| Formula | Case | Method | Remark | Result |
|---|---|---|---|---|
| As on Ga's site near the interface of Al2O3 on As-terminated In0.5Ga0.5As(001) | 2.3 Å into the In0.5Ga0.5As from interface 1, the upper As-terminated (001) face of In0.5Ga0.5As against Al2O3 | r²SCAN | one site in one model; shallow levels aren't counted | stable charge with the Fermi level at the VBM of In0.5Ga0.5As 1 e; stable charge with the Fermi level at the CBM of In0.5Ga0.5As 0.00 e |
| monoclinic gallium oxide | Cl_O–Mg_Ga, charge +1, spin 1/2, on the O site with 3 Ga at a mean 1.91 Å and the Ga site with 6 O at a mean 2.00 Å, about C1 symmetry, nucleus: O with 2 Ga at 1.82 Å and 1 Mg at 1.95 Å, 2.82 Å from the atom with the most spin | HSE | - | isotropic ¹⁷O hyperfine coupling a -6.77 MHz; axial ¹⁷O hyperfine coupling b (A∥ = a + 2b) -6.01 MHz; quadrupole coupling eQVzz/h of ¹⁷O 5.44 MHz; field-gradient asymmetry η 0.58; net spin on the atom (in its Voronoi cell) 0.032 electrons; net s spin on the atom (in its PAW sphere) 0.001 electrons |
| HCO adsorbed on Rh(211) precovered with 1.7 (Cp) per nm² | 1.78 nm² cell | RPBE//rev-vdW-DF2 | the same calculation in rev-vdW-DF2 missed its lab check on clean surfaces; the search may have missed a lower arrangement of the layer; the clean surface's cell may differ in width | change in adsorption energy from the clean surface (positive if weaker) -0.35 eV |
| the reaction NiCp(NO)* → Ni(cyclo[CCHCHCHCH])(NO)* + H* on Ni-terminated δ-Ni2Si(100) (axes b < a < c) precovered with 15.3 Si per nm² | 1.05 nm² cell | optB88-vdW//rev-vdW-DF2 | this method puts whole depositions too far uphill; the surface itself rearranges; an adsorbed state may be short-lived | reaction energy (each species adsorbed separately) -0.41 eV |